Calculated properties

With r²SCAN+rVV10, we obtain for the lanthanum tin bismuth telluride La6Sn2BiTe3 in C2/m a plasma frequency of 2.57 eV, a rms Fermi velocity of 6.00 ×10⁵ m/s, a resistivity times mean free path of 46.0 ×10⁻¹⁶ Ω m², a lowest plasma frequency of 2.23 eV, a highest plasma frequency of 2.78 eV and a resistivity times mean free path along best axis of 40.4 ×10⁻¹⁶ Ω m².
Calculations on the potassium protactinium plutonium selenide K2PaPuSe4 in P2/m with r²SCAN+rVV10 yield a plasma frequency of 0.73 eV, a rms Fermi velocity of 0.99 ×10⁵ m/s, a resistivity times mean free path of 103 ×10⁻¹⁶ Ω m², a lowest plasma frequency of 0.50 eV, a highest plasma frequency of 0.92 eV and a resistivity times mean free path along best axis of 65.7 ×10⁻¹⁶ Ω m².
Calculations on intermetallic LaRhZn in Pnma with r2SCAN meta-GGA yield a plasma frequency of 2.76 eV, a rms Fermi velocity of 3.52 ×10⁵ m/s, a resistivity times mean free path of 24.7 ×10⁻¹⁶ Ω m², a lowest plasma frequency of 2.24 eV, a highest plasma frequency of 3.37 eV and a resistivity times mean free path along best axis of 16.6 ×10⁻¹⁶ Ω m².
With r2SCAN meta-GGA, we obtain for intermetallic In3Ga8Sn in R3m a plasma frequency of 8.51 eV, a rms Fermi velocity of 11.9 ×10⁵ m/s, a resistivity times mean free path of 8.43 ×10⁻¹⁶ Ω m², a lowest plasma frequency of 7.45 eV, a highest plasma frequency of 8.99 eV and a resistivity times mean free path along best axis of 7.69 ×10⁻¹⁶ Ω m².
With r2SCAN meta-GGA, we obtain for Sr4Ca8Mg in C2/m a plasma frequency of 2.71 eV, a rms Fermi velocity of 3.44 ×10⁵ m/s, a resistivity times mean free path of 25.0 ×10⁻¹⁶ Ω m², a lowest plasma frequency of 2.57 eV, a highest plasma frequency of 2.80 eV and a resistivity times mean free path along best axis of 22.9 ×10⁻¹⁶ Ω m².
Calculations on the potassium gadolinium iridium oxide K2GdIrO6 in Fm-3m with r2SCAN meta-GGA yield a plasma frequency of 1.93 eV, a rms Fermi velocity of 2.15 ×10⁵ m/s, a resistivity times mean free path of 30.0 ×10⁻¹⁶ Ω m² and a spin polarisation of current of -76 %.
With r2SCAN meta-GGA, we obtain for intermetallic VCuSn4 in P4/mcc a plasma frequency of 3.40 eV, a rms Fermi velocity of 4.08 ×10⁵ m/s, a resistivity times mean free path of 21.1 ×10⁻¹⁶ Ω m², a lowest plasma frequency of 3.23 eV, a highest plasma frequency of 3.71 eV and a resistivity times mean free path along best axis of 17.2 ×10⁻¹⁶ Ω m².
Calculations on intermetallic Ba4IrGa in C2/c with r2SCAN meta-GGA yield a plasma frequency of 1.08 eV, a rms Fermi velocity of 2.28 ×10⁵ m/s, a resistivity times mean free path of 105 ×10⁻¹⁶ Ω m², a lowest plasma frequency of 0.98 eV, a highest plasma frequency of 1.22 eV and a resistivity times mean free path along best axis of 85.8 ×10⁻¹⁶ Ω m².
Calculations on the hafnium nickel silicide HfNi5Si in P4/mmm with r2SCAN meta-GGA yield a plasma frequency of 2.79 eV, a rms Fermi velocity of 3.91 ×10⁵ m/s, a resistivity times mean free path of 31.1 ×10⁻¹⁶ Ω m², a lowest plasma frequency of 2.65 eV, a highest plasma frequency of 2.85 eV and a resistivity times mean free path along best axis of 30.6 ×10⁻¹⁶ Ω m².
Calculations on intermetallic FeRh6Ir in Fm-3m with r2SCAN meta-GGA yield a plasma frequency of 6.35 eV, a rms Fermi velocity of 4.73 ×10⁵ m/s and a resistivity times mean free path of 6.38 ×10⁻¹⁶ Ω m².
With r2SCAN meta-GGA, we obtain for intermetallic Sr2Mg3Cu2 in C2/m a plasma frequency of 4.44 eV, a rms Fermi velocity of 6.41 ×10⁵ m/s, a resistivity times mean free path of 17.2 ×10⁻¹⁶ Ω m², a lowest plasma frequency of 3.76 eV, a highest plasma frequency of 5.24 eV and a resistivity times mean free path along best axis of 13.4 ×10⁻¹⁶ Ω m².
Calculations on La3CuIn3 in C2/m with r2SCAN meta-GGA yield a plasma frequency of 1.82 eV, a rms Fermi velocity of 2.33 ×10⁵ m/s, a resistivity times mean free path of 38.4 ×10⁻¹⁶ Ω m², a lowest plasma frequency of 1.42 eV, a highest plasma frequency of 2.22 eV and a resistivity times mean free path along best axis of 27.2 ×10⁻¹⁶ Ω m².
Calculations on intermetallic LaPdPtIn2 in P4/nmm with r2SCAN meta-GGA yield a plasma frequency of 4.23 eV, a rms Fermi velocity of 4.92 ×10⁵ m/s, a resistivity times mean free path of 14.3 ×10⁻¹⁶ Ω m², a lowest plasma frequency of 2.78 eV, a highest plasma frequency of 4.79 eV and a resistivity times mean free path along best axis of 11.1 ×10⁻¹⁶ Ω m².
Calculations on the scandium gallium aluminum carbide Sc2GaAlC in P4/mmm with r2SCAN meta-GGA yield a plasma frequency of 2.29 eV, a rms Fermi velocity of 5.22 ×10⁵ m/s, a resistivity times mean free path of 51.5 ×10⁻¹⁶ Ω m², a lowest plasma frequency of 2.27 eV, a highest plasma frequency of 2.31 eV and a resistivity times mean free path along best axis of 48.3 ×10⁻¹⁶ Ω m².
Calculations on LaY4Mg in P4/mmm with r2SCAN meta-GGA yield a plasma frequency of 2.56 eV, a rms Fermi velocity of 3.02 ×10⁵ m/s, a resistivity times mean free path of 23.5 ×10⁻¹⁶ Ω m², a lowest plasma frequency of 1.37 eV, a highest plasma frequency of 2.99 eV and a resistivity times mean free path along best axis of 17.3 ×10⁻¹⁶ Ω m².
With r2SCAN meta-GGA, we obtain for the lanthanum magnesium iron carbide La2MgFeC in P4/mmm a plasma frequency of 2.16 eV, a rms Fermi velocity of 2.27 ×10⁵ m/s, a resistivity times mean free path of 27.8 ×10⁻¹⁶ Ω m², a lowest plasma frequency of 1.85 eV, a highest plasma frequency of 2.29 eV and a resistivity times mean free path along best axis of 25.9 ×10⁻¹⁶ Ω m².
Calculations on ZrMnGe2 in P4/nmm with r2SCAN meta-GGA yield a plasma frequency of 2.28 eV, a rms Fermi velocity of 3.21 ×10⁵ m/s, a resistivity times mean free path of 33.3 ×10⁻¹⁶ Ω m², a lowest plasma frequency of 2.16 eV, a highest plasma frequency of 2.34 eV and a resistivity times mean free path along best axis of 32.0 ×10⁻¹⁶ Ω m².
Calculations on the scandium nickel silicide Sc3Ni2Si4 in Pnma with r2SCAN meta-GGA yield a plasma frequency of 2.04 eV, a rms Fermi velocity of 2.52 ×10⁵ m/s, a resistivity times mean free path of 32.4 ×10⁻¹⁶ Ω m², a lowest plasma frequency of 1.70 eV, a highest plasma frequency of 2.53 eV and a resistivity times mean free path along best axis of 21.7 ×10⁻¹⁶ Ω m².
With r2SCAN meta-GGA, we obtain for Pd13In9 in C2/m a plasma frequency of 4.11 eV, a rms Fermi velocity of 5.55 ×10⁵ m/s, a resistivity times mean free path of 17.1 ×10⁻¹⁶ Ω m², a lowest plasma frequency of 3.84 eV, a highest plasma frequency of 4.32 eV and a resistivity times mean free path along best axis of 16.0 ×10⁻¹⁶ Ω m².
With r2SCAN meta-GGA, we obtain for intermetallic BaIrAgIn2 in P4/mmm a plasma frequency of 2.76 eV, a rms Fermi velocity of 4.88 ×10⁵ m/s, a resistivity times mean free path of 38.6 ×10⁻¹⁶ Ω m², a lowest plasma frequency of 2.31 eV, a highest plasma frequency of 2.96 eV and a resistivity times mean free path along best axis of 36.6 ×10⁻¹⁶ Ω m².
Calculations on intermetallic La2Ga6Al in P-3m1 with r2SCAN meta-GGA yield a plasma frequency of 4.33 eV, a rms Fermi velocity of 7.31 ×10⁵ m/s, a resistivity times mean free path of 20.6 ×10⁻¹⁶ Ω m², a lowest plasma frequency of 3.38 eV, a highest plasma frequency of 4.73 eV and a resistivity times mean free path along best axis of 17.1 ×10⁻¹⁶ Ω m².
With r2SCAN meta-GGA, we obtain for the barium copper zinc germanide Ba2CuZn3Ge4 in P-4m2 a plasma frequency of 3.78 eV, a rms Fermi velocity of 6.45 ×10⁵ m/s, a resistivity times mean free path of 23.9 ×10⁻¹⁶ Ω m², a lowest plasma frequency of 3.00 eV, a highest plasma frequency of 4.12 eV and a resistivity times mean free path along best axis of 19.9 ×10⁻¹⁶ Ω m².
Calculations on the titanium tin oxide Ti5Sn3O in P6_3/mcm with r2SCAN meta-GGA yield a plasma frequency of 2.36 eV, a rms Fermi velocity of 2.48 ×10⁵ m/s, a resistivity times mean free path of 23.5 ×10⁻¹⁶ Ω m², a lowest plasma frequency of 1.69 eV, a highest plasma frequency of 3.32 eV and a resistivity times mean free path along best axis of 13.6 ×10⁻¹⁶ Ω m².
Calculations on intermetallic ScRh4In3 in I4/mmm with r2SCAN meta-GGA yield a plasma frequency of 3.93 eV, a rms Fermi velocity of 5.13 ×10⁵ m/s, a resistivity times mean free path of 18.6 ×10⁻¹⁶ Ω m², a lowest plasma frequency of 3.12 eV, a highest plasma frequency of 4.28 eV and a resistivity times mean free path along best axis of 15.4 ×10⁻¹⁶ Ω m².
Calculations on intermetallic Sr2CuZn2 in C2/m with r2SCAN meta-GGA yield a plasma frequency of 3.26 eV, a rms Fermi velocity of 4.38 ×10⁵ m/s, a resistivity times mean free path of 22.6 ×10⁻¹⁶ Ω m², a lowest plasma frequency of 2.48 eV, a highest plasma frequency of 3.79 eV and a resistivity times mean free path along best axis of 17.3 ×10⁻¹⁶ Ω m².
With r2SCAN meta-GGA, we obtain for Cu3Si (tricopper silicide) in Fm-3m a plasma frequency of 7.89 eV, a rms Fermi velocity of 11.3 ×10⁵ m/s and a resistivity times mean free path of 8.97 ×10⁻¹⁶ Ω m².
With r²SCAN+rVV10, we obtain for the calcium iridium telluride Ca6IrTe2 in P-62m a plasma frequency of 1.50 eV, a rms Fermi velocity of 3.18 ×10⁵ m/s, a resistivity times mean free path of 76.6 ×10⁻¹⁶ Ω m², a lowest plasma frequency of 0.98 eV, a highest plasma frequency of 2.19 eV and a resistivity times mean free path along best axis of 42.4 ×10⁻¹⁶ Ω m².
Calculations on Y2PtSe in R-3m with r2SCAN meta-GGA yield a plasma frequency of 3.47 eV, a rms Fermi velocity of 3.90 ×10⁵ m/s, a resistivity times mean free path of 17.9 ×10⁻¹⁶ Ω m², a lowest plasma frequency of 3.44 eV, a highest plasma frequency of 3.49 eV and a resistivity times mean free path along best axis of 17.8 ×10⁻¹⁶ Ω m².
Calculations on intermetallic Zr3Ni5 in P4/mmm with r2SCAN meta-GGA yield a plasma frequency of 3.47 eV, a rms Fermi velocity of 3.47 ×10⁵ m/s, a resistivity times mean free path of 15.7 ×10⁻¹⁶ Ω m², a lowest plasma frequency of 2.75 eV, a highest plasma frequency of 3.78 eV and a resistivity times mean free path along best axis of 13.3 ×10⁻¹⁶ Ω m².
With r2SCAN meta-GGA, we obtain for zinc-blende chromium mononitride a plasma frequency of 5.45 eV, a rms Fermi velocity of 6.22 ×10⁵ m/s, a resistivity times mean free path of 10.3 ×10⁻¹⁶ Ω m² and a spin polarisation of current of 4 %.
With r2SCAN meta-GGA, we obtain for Fe4SnP12 in Im-3 a plasma frequency of 0.69 eV, a rms Fermi velocity of 1.37 ×10⁵ m/s and a resistivity times mean free path of 160 ×10⁻¹⁶ Ω m².
Calculations on NiRhIr6 in P4/mmm with r2SCAN meta-GGA yield a plasma frequency of 5.76 eV, a rms Fermi velocity of 4.55 ×10⁵ m/s, a resistivity times mean free path of 7.26 ×10⁻¹⁶ Ω m², a lowest plasma frequency of 4.72 eV, a highest plasma frequency of 6.22 eV and a resistivity times mean free path along best axis of 6.30 ×10⁻¹⁶ Ω m².